Relaxed structures from a DFT study of these cases:
- an O vacancy with added H and F near the interface of orthorhombic Hf0.5Zr0.5O2(100) on amorphous SiO2
- an O vacancy near the interface of orthorhombic Hf0.5Zr0.5O2(100) on amorphous SiO2

They can include metastable forms and reference structures, such as a clean host or a free molecule. Learned potentials proposed many of the starting structures, and made any amorphous part.

A periodic cell (FHHf25O173Si37Zr25, charge +2), relaxed in r2SCAN:
262
Lattice="11.3069 0 0 0.0483 11.343 0 0 0 25.8547" pbc="T T T"
O 11.177 10.283 0.016
O 2.865 6.009 0.15
O 6.723 1.071 0.156
O 4.937 7.654 0.208
O 7.254 8.839 0.248
O 9.297 1.89 0.298
O 0.328 6.776 0.307
O 4.857 4.102 0.405
O 2.437 10.915 0.359
Zr 2.425 1.839 0.93
Zr 9.109 4.121 0.927
Hf 1.083 4.967 0.907
Hf 3.541 9.278 1.006
Zr 11.284 8.611 1.159
Zr 4.638 5.84 1.265
Zr 6.822 10.694 1.255
Hf 10.466 0.609 1.419
Hf 5.91 2.773 1.352
Hf 8.225 7.397 1.379
O 8.791 10.733 1.739
O 4.249 1.589 1.783
O 10.914 3.691 1.821
O 6.589 6.19 1.845
O 1.851 8.448 1.87
O 7.689 3.323 2.43
O 2.03 3.409 2.442
O 5.324 10.094 2.412
O 0.932 1.09 2.457
O 9.908 7.93 2.542
O 8.894 5.609 2.573
O 4.16 7.926 2.64
O 6.489 1.025 2.744
O 3.221 5.59 2.658
O 11.039 10.232 2.676
O 0.704 6.127 2.932
O 5.29 4.014 3.014
O 7.48 8.661 2.973
O 3.009 10.732 3.047
O 9.786 1.612 3.112
Zr 4.596 0.511 3.605
Zr 0.262 2.853 3.594
Zr 7.053 5.114 3.626
Zr 2.417 7.331 3.586
Zr 9.259 9.702 3.692
Hf 5.639 8.595 3.943
Hf 7.95 1.816 4.003
Hf 3.426 4.077 3.999
Hf 10.303 6.305 3.985
Hf 1.253 10.885 3.968
O 3.496 1.982 4.481
O 10.33 4.242 4.514
O 5.81 6.533 4.463
O 1.239 8.793 4.501
O 8.082 11.1 4.535
O 0.51 1.284 5.038
O 9.567 8.094 5.047
O 7.295 3.557 5.064
O 2.749 5.814 5.114
O 5.059 10.342 5.054
O 1.673 3.554 5.233
O 8.46 5.836 5.208
O 6.168 1.299 5.343
O 3.932 8.089 5.26
O 10.699 10.387 5.266
O 4.678 4.249 5.721
O 0.172 6.521 5.717
O 6.95 8.816 5.688
O 2.461 11.075 5.74
O 9.166 2.018 5.766
Zr 0.069 8.632 6.241
Zr 2.31 1.799 6.273
Zr 9.106 4.089 6.266
Zr 4.576 6.344 6.252
Zr 6.846 10.894 6.271
Hf 10.376 0.637 6.585
Hf 1.36 5.134 6.623
Hf 8.124 7.427 6.561
Hf 3.654 9.677 6.606
Hf 5.86 2.884 6.651
O 6.434 6.235 7.102
O 1.917 8.573 7.146
O 4.131 1.748 7.246
O 10.946 3.972 7.173
O 8.675 10.853 7.182
O 0.821 1.131 7.612
O 9.877 7.97 7.649
O 7.626 3.437 7.726
O 3.137 5.655 7.682
O 5.409 10.242 7.721
O 8.792 5.692 7.836
O 11.043 10.215 7.822
O 1.989 3.389 7.945
O 4.273 7.983 7.869
O 6.525 1.159 7.994
O 0.743 6.28 8.332
O 7.51 8.569 8.342
O 9.771 1.749 8.448
O 5.245 3.978 8.42
O 3.071 10.826 8.396
Zr 2.482 7.426 8.845
Zr 9.204 9.76 8.845
Zr 0.158 2.908 8.93
Zr 6.95 5.239 8.885
Zr 4.742 0.64 8.972
Hf 1.22 10.843 9.117
Hf 10.208 6.438 9.166
Hf 7.928 1.951 9.331
Hf 3.424 4.056 9.304
Hf 5.699 8.713 9.279
O 5.702 6.644 9.672
O 1.234 8.803 9.706
O 10.335 4.398 9.85
O 8.279 11.286 10.008
O 0.659 1.225 10.126
O 3.562 1.978 10.07
O 2.723 5.812 10.232
O 9.617 8.189 10.253
O 10.701 10.421 10.345
O 7.297 3.722 10.409
O 8.415 6.007 10.398
O 5.027 10.443 10.406
O 3.849 8.19 10.539
O 6.199 1.455 10.626
O 1.593 3.538 10.631
O 7.01 8.989 10.946
O 4.674 4.322 11.028
O 0.063 6.622 11.011
O 9.157 2.235 11.148
O 2.312 10.883 11.16
Zr 4.469 6.379 11.417
Zr 0.039 8.733 11.39
Zr 2.13 1.611 11.486
Zr 9.028 4.308 11.507
Hf 9.968 0.451 11.669
Zr 6.789 10.991 11.678
Hf 1.208 5.259 11.831
Hf 8.218 7.571 11.84
Hf 5.911 3.077 12.066
O 6.386 6.394 12.148
Hf 3.594 9.564 12.119
F 1.886 8.274 12.248
O 10.853 4.009 12.53
O 0.239 1.489 12.626
O 8.468 11.173 12.655
O 2.986 5.851 12.786
O 9.876 8.197 12.873
O 10.979 10.319 12.901
O 8.76 5.828 13.003
O 6.02 1.298 13.112
O 4.621 7.799 13.111
O 7.417 3.835 13.233
O 5.205 10.406 13.158
O 3.314 0.817 13.287
O 1.865 3.25 13.288
Si 0.239 2.879 13.441
O 4.447 3.328 13.488
O 7.279 8.317 13.525
Si 6.095 7.267 13.561
H 2.754 0.073 13.734
O 0.801 5.896 13.748
Si 4.869 0.501 13.907
Si 10.344 9.284 14.014
O 2.678 9.901 13.995
Si 7.789 5.176 14.164
Si 2.286 6.138 14.294
Si 3.141 3.491 14.393
O 6.449 6.047 14.605
O 0.355 8.7 14.723
O 10.993 2.69 14.891
O 2.907 4.9 15.135
O 2.607 7.494 15.083
Si 1.914 8.963 15.081
O 9.243 9.613 15.137
O 4.834 0.703 15.507
O 2.879 2.351 15.512
O 8.665 5 15.496
O 0.368 0.299 15.948
Si 11.038 1.756 16.219
Si 4.124 1.883 16.438
O 9.554 7.35 16.413
O 9.494 1.541 16.629
O 5.053 3.219 16.553
Si 9.267 8.938 16.64
O 1.869 9.604 16.574
Si 9.42 5.77 16.73
O 10.808 4.986 17.02
Si 0.619 10.495 17.112
O 0.539 2.612 17.32
O 7.497 3.102 17.303
O 10.551 9.645 17.357
O 7.858 9.151 17.451
Si 6.054 3.632 17.77
O 3.685 1.432 17.921
Si 8.677 2.179 17.873
Si 11.085 3.806 18.119
O 8.664 5.598 18.126
O 6.125 5.206 18.159
O 0.974 11.287 18.473
O 8.016 0.978 18.709
O 9.729 3.103 18.701
Si 7.126 8.928 18.923
Si 7.371 5.834 19.036
O 5.575 2.792 19.06
O 5.506 9.065 19.178
O 0.682 4.334 19.316
O 7.37 7.401 19.345
Si 4.285 1.875 19.386
O 1.282 6.908 19.671
O 7.836 9.977 19.925
Si 0.355 10.955 19.939
O 10.112 11.308 19.948
Si 8.478 0.088 19.976
O 0.548 9.376 20.09
O 4.768 0.556 20.152
O 3.311 2.668 20.421
O 7.495 5.052 20.435
Si 1.168 5.443 20.357
O 3.098 8.734 20.375
Si 1.563 8.238 20.562
Si 4.705 8.788 20.59
O 2.633 5.11 20.923
O 1.009 0.447 21.112
O 5.09 4.387 21.209
O 8.073 0.883 21.297
O 5.197 7.43 21.332
Si 3.58 3.931 21.44
O 0.176 5.525 21.64
Si 4.72 0.152 21.726
Si 6.598 4.612 21.704
O 5.072 9.922 21.692
O 1.112 7.928 22.094
O 7.218 3.243 22.27
O 3.287 0.425 22.364
Si 7.275 1.647 22.437
Si 1.712 0.657 22.537
O 5.796 1.013 22.568
O 6.514 5.768 22.842
Si 0.457 6.616 22.81
Si 5.472 7.012 22.875
O 3.392 3.695 23.04
O 1.415 2.135 23.134
O 4.091 6.673 23.64
O 10.404 6.779 23.665
O 6.173 8.217 23.732
O 1.236 10.93 23.653
O 8.123 1.398 23.799
O 1.604 6.18 23.854
Si 2.52 2.854 24.115
Si 2.82 6.928 24.637
O 3.317 1.736 24.959
O 2.644 8.46 25.143
Si 10.183 6.447 25.247
Si 5.88 8.677 25.23
Si 1.133 11.108 25.237
Si 7.926 1.907 25.286
O 1.871 3.581 25.475
O 10.676 4.792 25.503
O 7.427 3.409 25.645
O 5.204 10.102 25.622
O 0.59 1.232 25.777
O 8.636 5.902 25.805
O 9.675 7.993 25.84

A periodic cell (FHHf25O173Si37Zr25, charge +1, net moment 1 μB), relaxed in r2SCAN:
262
Lattice="11.3069 0 0 0.0483 11.343 0 0 0 25.8547" pbc="T T T"
O 11.182 10.28 0.026
O 6.726 1.072 0.145
O 2.866 6.014 0.148
O 4.936 7.658 0.214
O 7.256 8.842 0.248
O 9.302 1.881 0.274
O 0.336 6.783 0.303
O 4.867 4.112 0.392
O 2.443 10.925 0.366
Zr 2.425 1.847 0.938
Zr 9.112 4.122 0.931
Hf 1.088 4.976 0.927
Hf 3.55 9.298 1.04
Zr 11.291 8.611 1.173
Hf 5.913 2.78 1.346
Zr 4.641 5.842 1.273
Zr 6.83 10.701 1.259
Hf 10.466 0.615 1.425
Hf 8.227 7.402 1.388
O 8.795 10.738 1.736
O 4.254 1.596 1.772
O 10.917 3.686 1.815
O 6.593 6.195 1.842
O 1.859 8.449 1.87
O 7.692 3.325 2.418
O 2.032 3.415 2.435
O 5.328 10.094 2.409
O 0.94 1.093 2.452
O 9.912 7.933 2.549
O 8.897 5.612 2.573
O 4.163 7.928 2.648
O 6.493 1.028 2.731
O 3.216 5.591 2.652
O 11.04 10.24 2.678
O 0.704 6.128 2.921
O 5.293 4.025 2.999
O 7.486 8.669 2.969
O 3.017 10.729 3.031
O 9.789 1.62 3.104
Zr 4.608 0.516 3.61
Zr 0.269 2.856 3.605
Zr 7.059 5.121 3.635
Zr 2.425 7.334 3.601
Zr 9.266 9.707 3.706
Hf 7.952 1.824 4.005
Hf 3.433 4.082 4.005
Hf 10.309 6.308 3.995
Hf 5.647 8.6 3.957
Hf 1.262 10.892 3.971
O 3.499 1.986 4.462
O 10.34 4.248 4.507
O 5.821 6.539 4.457
O 1.245 8.801 4.492
O 8.086 11.108 4.529
O 0.514 1.289 5.029
O 9.572 8.101 5.049
O 7.303 3.564 5.054
O 2.756 5.817 5.107
O 5.064 10.349 5.051
O 1.687 3.555 5.231
O 8.473 5.84 5.21
O 6.169 1.309 5.314
O 3.938 8.09 5.257
O 10.71 10.393 5.263
O 4.686 4.254 5.711
O 0.186 6.53 5.707
O 6.958 8.824 5.682
O 2.471 11.083 5.726
O 9.17 2.024 5.753
Zr 0.073 8.639 6.249
Zr 2.337 1.801 6.289
Zr 9.116 4.095 6.28
Zr 4.579 6.35 6.266
Zr 6.85 10.915 6.279
Hf 10.383 0.647 6.59
Hf 1.367 5.136 6.629
Hf 8.127 7.437 6.573
Hf 3.65 9.683 6.615
Hf 5.867 2.883 6.659
O 6.442 6.24 7.092
O 1.921 8.565 7.133
O 4.16 1.746 7.23
O 10.956 3.984 7.162
O 8.687 10.845 7.169
O 0.835 1.136 7.595
O 9.891 7.973 7.646
O 7.633 3.463 7.718
O 3.142 5.661 7.67
O 5.406 10.236 7.709
O 8.802 5.706 7.842
O 11.041 10.223 7.822
O 6.582 1.171 7.939
O 2.001 3.394 7.938
O 4.282 7.985 7.863
O 0.75 6.274 8.328
O 7.516 8.566 8.336
O 9.779 1.787 8.414
O 5.252 3.989 8.418
O 3.069 10.802 8.39
Zr 2.497 7.419 8.845
Zr 0.182 2.906 8.942
Zr 6.952 5.257 8.892
Zr 9.207 9.762 8.852
Zr 4.808 0.606 9.002
Hf 1.226 10.843 9.12
Hf 10.222 6.451 9.174
Hf 7.945 1.97 9.318
Hf 3.438 4.017 9.329
Hf 5.697 8.758 9.29
O 5.714 6.665 9.673
O 1.221 8.77 9.684
O 10.355 4.413 9.855
O 8.333 0.002 10.004
O 3.556 1.974 10.046
O 0.642 1.227 10.1
O 2.735 5.804 10.228
O 9.629 8.192 10.254
O 7.309 3.74 10.405
O 8.426 6.017 10.399
O 10.712 10.401 10.353
O 3.835 8.19 10.537
O 4.837 10.447 10.541
O 6.193 1.489 10.583
O 1.599 3.536 10.629
O 7 8.988 10.929
O 4.68 4.329 11.039
O 0.096 6.641 11.019
O 2.172 10.819 11.137
O 9.164 2.256 11.15
Zr 4.475 6.4 11.414
Zr 0.086 8.754 11.398
Zr 2.171 1.551 11.499
Zr 9.039 4.317 11.503
Zr 6.782 10.998 11.6
Hf 9.961 0.451 11.651
Hf 1.222 5.25 11.811
Hf 8.223 7.588 11.828
Hf 5.923 3.074 12.068
O 6.391 6.41 12.144
Hf 3.636 9.668 12.064
F 1.918 8.378 12.338
O 10.863 4.018 12.529
O 0.252 1.488 12.613
O 8.487 11.119 12.616
O 2.981 5.873 12.784
O 9.888 8.209 12.859
O 11.009 10.331 12.941
O 3.435 0.782 12.996
O 8.77 5.847 13.002
O 6.075 1.294 13.078
O 4.616 7.809 13.124
O 7.433 3.848 13.23
O 5.248 10.365 13.191
O 1.888 3.267 13.266
Si 0.266 2.878 13.41
O 4.492 3.362 13.52
O 7.299 8.314 13.526
Si 6.096 7.287 13.554
O 0.796 5.905 13.746
Si 4.848 0.51 13.793
Si 10.305 9.3 14.003
Si 7.789 5.194 14.149
O 2.608 9.93 14.242
Si 2.278 6.132 14.284
H 2.329 10.854 14.334
Si 3.155 3.5 14.371
O 6.451 6.062 14.601
O 0.27 8.681 14.796
O 11.044 2.691 14.874
O 2.908 4.903 15.131
O 2.571 7.48 15.126
O 9.193 9.627 15.122
Si 1.793 8.877 15.251
O 4.785 0.701 15.413
O 2.862 2.348 15.474
O 8.659 5.014 15.493
O 0.405 0.289 15.966
Si 11.081 1.768 16.198
Si 4.118 1.858 16.377
O 9.507 7.373 16.442
O 5.058 3.185 16.525
O 9.535 1.542 16.599
Si 9.178 8.958 16.62
Si 9.401 5.782 16.727
O 1.726 9.513 16.738
O 10.8 5.013 17.02
Si 0.509 10.51 17.175
O 0.561 2.641 17.304
O 7.506 3.064 17.286
O 7.754 9.157 17.407
O 10.411 9.712 17.385
Si 6.057 3.59 17.74
Si 8.704 2.157 17.843
O 3.686 1.407 17.874
Si 11.085 3.82 18.103
O 6.117 5.163 18.137
O 8.653 5.582 18.128
O 0.775 0.019 18.506
O 8.076 0.931 18.666
O 9.738 3.092 18.68
Si 7.056 8.92 18.887
O 5.58 2.749 19.033
Si 7.346 5.817 19.014
O 5.443 9.06 19.171
Si 4.27 1.857 19.346
O 0.663 4.345 19.316
O 7.309 7.39 19.29
O 1.278 6.911 19.675
O 7.774 9.958 19.894
Si 8.426 0.063 19.979
O 0.556 9.382 20.042
Si 0.296 10.958 19.989
O 4.727 0.541 20.136
O 10.048 11.239 20.113
O 3.303 2.67 20.377
O 7.477 5.066 20.429
Si 1.159 5.445 20.36
O 3.077 8.74 20.413
Si 1.543 8.244 20.565
Si 4.684 8.797 20.606
O 2.625 5.103 20.912
O 0.979 0.449 21.137
O 7.945 0.894 21.249
O 5.08 4.38 21.185
O 5.192 7.443 21.34
Si 3.571 3.918 21.418
O 0.174 5.532 21.646
Si 4.69 0.164 21.719
Si 6.579 4.623 21.697
O 5.071 9.938 21.694
O 1.053 7.954 22.086
O 7.204 3.26 22.272
O 3.256 0.417 22.354
Si 7.223 1.665 22.433
Si 1.689 0.661 22.558
O 5.733 1.058 22.567
O 6.496 5.773 22.837
Si 0.442 6.629 22.817
Si 5.462 7.024 22.886
O 3.384 3.678 23.016
O 1.398 2.143 23.142
O 4.083 6.684 23.643
O 10.39 6.778 23.671
O 6.169 8.225 23.738
O 1.225 10.928 23.667
O 8.094 1.395 23.776
O 1.606 6.213 23.843
Si 2.515 2.858 24.118
Si 2.817 6.949 24.65
O 3.312 1.737 24.951
O 2.649 8.479 25.15
Si 5.877 8.683 25.241
Si 7.926 1.906 25.273
Si 10.185 6.449 25.259
Si 1.136 11.108 25.253
O 1.875 3.592 25.473
O 10.682 4.799 25.508
O 7.435 3.41 25.63
O 5.205 10.109 25.626
O 0.592 1.235 25.778
O 8.638 5.904 25.808
O 9.679 7.995 25.849

A periodic cell (FHHf25O173Si37Zr25), relaxed in r2SCAN:
262
Lattice="11.3069 0 0 0.0483 11.343 0 0 0 25.8547" pbc="T T T"
O 11.178 10.267 0.016
O 6.721 1.057 0.149
O 2.866 6.004 0.148
O 4.931 7.645 0.22
O 7.249 8.835 0.245
O 9.294 1.873 0.272
O 0.331 6.773 0.312
O 4.86 4.104 0.392
O 2.434 10.916 0.37
Zr 2.41 1.836 0.949
Zr 9.101 4.115 0.935
Hf 1.083 4.968 0.939
Hf 3.539 9.292 1.058
Zr 11.279 8.604 1.178
Zr 4.63 5.829 1.285
Zr 6.819 10.686 1.272
Hf 10.455 0.604 1.426
Hf 5.897 2.767 1.351
Hf 8.216 7.391 1.389
O 8.786 10.73 1.729
O 4.237 1.583 1.777
O 10.907 3.677 1.813
O 6.585 6.181 1.838
O 1.846 8.435 1.871
O 7.676 3.311 2.417
O 2.015 3.401 2.437
O 5.306 10.079 2.411
O 0.926 1.081 2.456
O 9.898 7.921 2.548
O 3.188 5.574 2.648
O 8.886 5.603 2.57
O 6.469 1.015 2.734
O 4.144 7.91 2.655
O 11.027 10.228 2.675
O 0.685 6.117 2.934
O 5.272 4.02 2.994
O 7.465 8.663 2.958
O 2.996 10.711 3.03
O 9.774 1.609 3.099
Zr 4.587 0.496 3.624
Zr 0.251 2.845 3.611
Zr 7.041 5.112 3.64
Zr 2.406 7.319 3.614
Zr 9.254 9.691 3.714
Hf 7.936 1.803 4.006
Hf 3.414 4.073 4.015
Hf 10.288 6.297 4.008
Hf 5.628 8.584 3.966
Hf 1.242 10.873 3.983
O 3.476 1.973 4.459
O 10.312 4.231 4.498
O 5.801 6.524 4.453
O 1.222 8.777 4.493
O 8.064 11.09 4.512
O 0.497 1.277 5.034
O 7.278 3.545 5.049
O 9.549 8.084 5.043
O 2.729 5.803 5.107
O 5.034 10.331 5.052
O 1.662 3.552 5.229
O 8.447 5.822 5.201
O 6.158 1.284 5.322
O 3.925 8.072 5.275
O 10.696 10.376 5.257
O 9.149 2.001 5.745
O 4.666 4.239 5.713
O 0.152 6.506 5.741
O 6.937 8.811 5.667
O 2.443 11.056 5.732
Zr 2.302 1.792 6.289
Zr 9.09 4.068 6.278
Zr 4.537 6.339 6.296
Zr 0.06 8.626 6.273
Zr 6.829 10.885 6.291
Hf 10.355 0.623 6.603
Hf 8.092 7.424 6.572
Hf 3.616 9.652 6.649
Hf 5.853 2.861 6.655
Hf 1.347 5.124 6.655
O 10.934 3.961 7.146
O 6.397 6.238 7.099
O 1.897 8.512 7.145
O 8.666 10.814 7.144
O 4.131 1.728 7.207
O 0.817 1.123 7.614
O 9.862 7.939 7.624
O 7.617 3.416 7.716
O 3.104 5.66 7.668
O 5.394 10.223 7.706
O 8.729 5.672 7.798
O 11.022 10.217 7.814
O 1.986 3.374 7.909
O 4.236 7.981 7.918
O 6.522 1.148 7.978
O 7.485 8.557 8.322
O 9.759 1.706 8.407
O 5.239 3.953 8.399
O 0.719 6.215 8.449
O 3.05 10.813 8.383
Zr 0.165 2.869 8.939
Zr 6.911 5.214 8.908
Zr 9.198 9.745 8.869
Zr 4.753 0.612 8.985
Zr 2.458 7.399 8.972
Hf 10.117 6.368 9.135
Hf 1.198 10.844 9.151
Hf 3.438 3.979 9.314
Hf 5.686 8.703 9.313
Hf 7.948 1.944 9.359
O 1.183 8.827 9.627
O 10.199 4.285 9.718
O 5.674 6.634 9.675
O 8.262 11.273 9.946
O 3.517 1.951 9.982
O 0.575 1.2 10.157
O 2.846 5.715 10.192
O 9.602 8.146 10.191
O 7.314 3.702 10.423
O 8.311 5.992 10.353
O 10.695 10.322 10.362
O 5.08 10.444 10.373
O 6.193 1.447 10.625
O 1.553 3.547 10.579
O 3.821 8.207 10.622
O 7.044 8.965 10.937
O 4.701 4.27 11.04
H 1.483 7.141 11.023
O 2.298 10.881 11.101
O 9.181 2.209 11.151
O 10.816 6.316 11.152
Zr 4.487 6.387 11.444
Zr 0.09 8.489 11.358
Zr 2.19 1.555 11.521
Zr 9.091 4.332 11.487
Hf 10.088 0.421 11.654
Hf 1.193 5.347 11.729
Zr 6.839 10.981 11.685
Hf 8.268 7.552 11.837
Hf 5.959 3.065 12.097
O 6.401 6.403 12.161
Hf 3.57 9.701 12.294
O 10.882 3.994 12.513
F 1.851 8.561 12.481
O 8.548 11.121 12.59
O 0.314 1.482 12.655
O 2.981 5.915 12.768
O 3.571 0.896 12.909
O 9.914 8.222 12.884
O 11.059 10.334 12.889
O 8.778 5.847 13.01
O 6.177 1.31 13.152
O 1.932 3.293 13.222
O 7.469 3.845 13.245
O 4.649 7.821 13.159
O 5.322 10.413 13.177
Si 0.317 2.899 13.408
O 7.332 8.317 13.519
O 4.551 3.429 13.566
Si 6.126 7.292 13.567
O 0.782 6.003 13.651
Si 4.897 0.551 13.812
Si 10.407 9.334 13.991
Si 7.812 5.191 14.159
O 2.863 9.935 14.185
Si 2.257 6.193 14.254
Si 3.172 3.549 14.352
O 6.488 6.072 14.621
O 0.392 8.803 14.792
O 11.118 2.748 14.886
O 2.839 4.936 15.101
O 2.568 7.493 15.136
Si 1.969 9.008 15.149
O 9.276 9.641 15.114
O 4.816 0.753 15.425
O 2.875 2.395 15.456
O 8.696 5.015 15.498
O 0.396 0.324 15.969
Si 11.102 1.8 16.195
Si 4.115 1.902 16.367
O 9.567 7.378 16.427
O 5.049 3.236 16.545
O 9.538 1.624 16.57
Si 9.273 8.971 16.607
Si 9.435 5.796 16.722
O 1.867 9.603 16.675
O 10.827 5.024 17.038
Si 0.61 10.518 17.13
O 0.574 2.643 17.334
O 7.503 3.106 17.301
O 7.848 9.169 17.416
O 10.52 9.695 17.376
Si 8.712 2.2 17.831
Si 6.053 3.628 17.754
O 3.678 1.454 17.866
Si 11.102 3.83 18.117
O 8.668 5.609 18.118
O 6.125 5.2 18.161
O 0.92 11.338 18.495
O 8.09 0.963 18.648
O 9.743 3.121 18.691
Si 7.117 8.942 18.881
O 5.579 2.777 19.046
Si 7.372 5.844 19.018
O 5.496 9.069 19.158
Si 4.264 1.881 19.337
O 0.682 4.35 19.334
O 7.36 7.416 19.313
O 1.304 6.919 19.684
O 7.811 9.995 19.892
Si 8.469 0.099 19.955
Si 0.341 10.966 19.959
O 10.094 11.284 20.049
O 4.711 0.55 20.112
O 0.564 9.387 20.078
O 3.31 2.683 20.391
O 7.494 5.085 20.433
Si 1.176 5.456 20.369
O 3.105 8.755 20.396
Si 1.571 8.254 20.57
Si 4.716 8.808 20.582
O 2.637 5.115 20.939
O 1.006 0.454 21.128
O 8.008 0.926 21.24
O 5.093 4.387 21.204
O 5.204 7.454 21.333
Si 3.584 3.925 21.435
O 0.179 5.546 21.647
Si 4.702 0.174 21.693
Si 6.597 4.638 21.699
O 5.102 9.952 21.669
O 1.099 7.951 22.097
O 7.232 3.278 22.271
O 3.278 0.413 22.36
Si 7.251 1.679 22.415
O 5.757 1.077 22.519
Si 1.708 0.658 22.553
O 6.508 5.79 22.837
Si 0.458 6.635 22.822
Si 5.463 7.032 22.881
O 3.396 3.677 23.033
O 1.414 2.139 23.14
O 4.083 6.682 23.635
O 10.404 6.784 23.675
O 6.155 8.236 23.739
O 1.235 10.928 23.663
O 8.088 1.394 23.776
O 1.611 6.201 23.852
Si 2.521 2.854 24.128
Si 2.822 6.942 24.654
O 3.312 1.73 24.962
O 2.65 8.472 25.152
Si 5.865 8.677 25.249
Si 7.916 1.896 25.276
Si 10.184 6.442 25.261
Si 1.132 11.1 25.251
O 1.87 3.584 25.48
O 10.677 4.792 25.509
O 7.424 3.399 25.631
O 5.192 10.102 25.637
O 0.583 1.225 25.776
O 8.633 5.895 25.803
O 9.672 7.986 25.85
